Calculated properties

compound	case	theory	remark	¹⁷O NMR quadrupolar coupling parameter C_Q [MHz]	η (EFG)
amorphous InGaZnO4 of low density (5.24 g/cm³)	O atom (bonded to 3 In and 1 Ga; 3.57 Å from the defect) at interstitial H (charge -1; as a hydroxyl; nearest metals Ga at 2.5 Å, In at 2.6 Å, In at 2.8 Å, In at 2.8 Å and In at 3.1 Å)	DFT (r2SCAN)	such values missed their lab check; a learned potential made the glass; metals trap two of the electrons, and in HSE06 such forms are almost never as stable as charge +1	2.50	0.74